Simulation summary

1. a (10-14) grain boundary in Ru, second form, with its tight atom taken out: LDA (SIESTA, on a learned potential's structure, single-ζ) specific resistance 0.5952 fΩ m²
2. a Σ13(510) grain boundary in Cu, second form, with C for its tight atom: LDA (SIESTA, on a learned potential's structure, single-ζ) specific resistance 0.4002 fΩ m²
3. Σ11(113) grain boundary in copper with silicon occupying interstitial position 1: r²SCAN (CP2K, on a learned potential's structure) specific resistance 0.4015 fΩ m²
4. Co Σ3(111) GB with a vacancy at the tight site (6× supercell): LDA (SIESTA, unrelaxed, basis: double-ζ polarised) specific resistance 0.3753 fΩ m²